Simulation summary

compound; space group; case; method; result
IrCu3Zn4; Pmma; 193Ir Mössbauer effect; r²SCAN; Ir IS vs. Ir metal -0.38 mm/s
Sc2MgIr4Al; P4/mmm; 193Ir Mössbauer effect; r²SCAN; Ir IS vs. Ir metal 0.20 mm/s
hcp iridium; -; 193Ir Mössbauer effect; r²SCAN; Ir IS vs. Ir metal -0.08 mm/s
Ca3IrIn3Ge2; P-62m; 193Ir Mössbauer effect; r²SCAN; Ir IS vs. Ir metal -0.08 mm/s
ScZrIrCu; F-43m; 193Ir Mössbauer effect; r²SCAN; "Ir IS vs. Ir metal 2.19 mm/s; ΔEQ(Ir) 0.00 mm/s"
La2Mn3IrSi4; P-4m2; 193Ir Mössbauer spectrum; r²SCAN; Ir IS vs. Ir metal 0.18 mm/s
VRhIr; Cmcm; 193Ir Mössbauer spectrum; r²SCAN; Ir IS vs. Ir metal 1.17 mm/s
Fe6IrGe; P4/mmm; 193Ir Mössbauer spectrum; r²SCAN; Ir IS vs. Ir metal 0.82 mm/s
FeCo3Ir; C2/m; 193Ir Mössbauer spectrum; r²SCAN; Ir IS vs. Ir metal 0.83 mm/s
AcIrZn; P6_3/mmc; 193Ir Mössbauer effect; r²SCAN; Ir IS vs. Ir metal 1.53 mm/s
IrVI6; P-31m; 193Ir Mössbauer spectrum; r²SCAN+rVV10; Ir IS vs. Ir metal -1.74 mm/s
Ti6Mn5Ir; Immm; 193Ir Mössbauer effect; r²SCAN; Ir IS vs. Ir metal 2.03 mm/s
MgGeIrO6; P-31c; 193Ir Mössbauer effect; r²SCAN; Ir IS vs. Ir metal 0.79 mm/s
SrIrGa; C2/m; 193Ir Mössbauer effect; r²SCAN; Ir IS vs. Ir metal 1.37 mm/s
LaIrPtSn2; P4/nmm; 193Ir Mössbauer effect; r²SCAN; Ir IS vs. Ir metal 0.18 mm/s
SrIr3Ge7; R-3c; 193Ir Mössbauer spectrum; r²SCAN; Ir IS vs. Ir metal -0.29 mm/s
Ba3CdIrO6; R-3c; 193Ir Mössbauer spectrum; r²SCAN; Ir IS vs. Ir metal -0.88 mm/s
BaMg2IrZn; P4/mmm; 193Ir Mössbauer spectrum; r²SCAN; Ir IS vs. Ir metal 0.54 mm/s
Rh4IrPt4; I4/mmm; 193Ir Mössbauer effect; r²SCAN; Ir IS vs. Ir metal -0.26 mm/s
FeGeIrO6; P-31c; 193Ir Mössbauer effect; r²SCAN; Ir IS vs. Ir metal -0.08 mm/s
CrIr; Pnma; 193Ir Mössbauer spectrum; r²SCAN; Ir IS vs. Ir metal 1.06 mm/s
BaIrZn3; Pm-3m; 193Ir Mössbauer effect; r²SCAN; "Ir IS vs. Ir metal 0.46 mm/s; ΔEQ(Ir) 0.00 mm/s"
IrInGe; P4/nmm; 193Ir Mössbauer spectrum; r²SCAN; Ir IS vs. Ir metal 0.55 mm/s
ZnNi2IrO6; R3; 193Ir Mössbauer effect; r²SCAN; Ir IS vs. Ir metal 0.27 mm/s